Computed values

Cs2GeSeTe in P21/m by GGA-PBEsol => enthalpy of formation -0.76 eV per atom
Ba2SrRu3O9 in R-3m by DFT-LDA (remark: doubtful: it includes the strain energy of another functional's geometry) => enthalpy of formation -2.35 eV per atom
monoclinic K$_2$MoCl$_4$Br$_2$ in C2/m by r²SCAN => enthalpy of formation -1.60 eV per atom
tetragonal Ag$_6$SiSO$_8$ in I4$_1$/amd by N12 (remark: doubtful: it includes the strain energy of another functional's geometry) => enthalpy of formation -0.96 eV per atom
hexagonal TiCuAl in P-6m2 by GGA-PBEsol => enthalpy of formation -0.30 eV per atom
monoclinic InSiTe$_3$ in C2/m by DFT-LDA (remark: doubtful: it includes the strain energy of another functional's geometry) => enthalpy of formation -0.16 eV per atom
trigonal Hf$_2$ZrSeTe$_5$ in P3m1 by HSE06+D3(BJ) => enthalpy of formation -1.10 eV per atom
triclinic Al$_4$B$_4$P$_2$Sb$_5$As in P1 by PET-MAD-S 1.6 (machine-learned potential) => enthalpy of formation 0.14 eV per atom
cubic V$_2$MoMn in F-43m by HSE (remark: doubtful: it includes the strain energy of another functional's geometry) => enthalpy of formation 0.31 eV per atom
rhombohedral LiInSe$_2$ in R-3m by HSE (remark: doubtful: it includes the strain energy of another functional's geometry) => enthalpy of formation -0.92 eV per atom
tetragonal Sc$_4$AsS$_3$ in I4/mmm by r2SCAN+D3(BJ)-ATM => enthalpy of formation -2.09 eV per atom
tetragonal ReCr$_2$O$_6$ in P4$_2$/mnm by r²SCAN => enthalpy of formation -2.13 eV per atom